DFT results

## tetragonal In₃PAs₂ (space group No. 119), +1.5% (001) biaxial strain
PBEsol results
out-of-plane strain normal to (001): -1.744 %

## trigonal strontium calcium oxide Sr₂CaO₃ (space group No. 164), -2.4% (0001) biaxial strain
PBE results
cell volume per atom: 15.9 Å3/atom